Simulation summary

Calculations on the reaction RuCp2* → Ru(Cp)* + (Cp)* on Ru(0001) precovered with 1.3 (Cp) per nm² (1.59 nm² cell) with harmonic transition-state theory on r2SCAN+rVV10//rev-vdW-DF2 (remark: the same calculation in rev-vdW-DF2 missed its lab check on clean surfaces' barriers; DFT didn't follow the whole path; may be too fast, as any rise to the separated fragments isn't counted) yield a log10 of the forward rate coefficient in s⁻¹ at 200 °C of 0.4, a log10 of the forward rate coefficient in s⁻¹ at 300 °C of 2.5, a log10 of the forward rate coefficient in s⁻¹ at 400 °C of 4.0 and a log10 γ (reaction probability per gas-phase collision with the surface, no blocking by the layer, 300 °C) of -6.3. With harmonic transition-state theory on RPBE//rev-vdW-DF2, we obtain for the reaction MoO2(acac)2* → MoO2(acac)* + acac* on Mo(111) (acac: acetylacetonate) (remark: no saddle, as the path falls straight to the products) a log10 of the forward rate coefficient in s⁻¹ at 200 °C of 11.9, a log10 of the forward rate coefficient in s⁻¹ at 300 °C of 12.0, a log10 of the forward rate coefficient in s⁻¹ at 400 °C of 12.2, a log10 of the reverse rate coefficient in s⁻¹ per surface site at 300 °C, for unit coverages of the reacting species of 2.9 and a log10 of the reaction probability per gas-surface collision at 300 °C of 0.0.